Calculated properties

1. trigonal GeSi2C2Sn (P3m1, #156): SevenNet-0 (machine-learned potential) elastic constant C44 37.74 GPa
2. hexagonal TiWTe4 (P-6m2, #187): optB88-vdW density of states within about 0.2 eV of the Fermi level 0.263 states/eV per atom